compound  case  method  remark  equilibrium defect charge state across the full band gap of GaN [e]
interstitial hydrogen close to the interface between HfO2 and GaN(0001)  1.1 Å into the amorphous HfO2 from interface 1, the Ga face, (0001), of GaN against HfO2, bonded to 1 O at charge +1, bonded to 1 Ga + 1 Hf at charge -1  DFT-r2SCAN  one site in one model; shallow levels aren't counted  1